Calculated properties

CaRh₂Al₂ (space group P4/mbm) by PBEsol+DMFT => largest lasting moment of a d shell in the paramagnet 0.000 μB, largest instantaneous moment of a d shell 1.086 μB, mass enhancement of the quasiparticles 1.044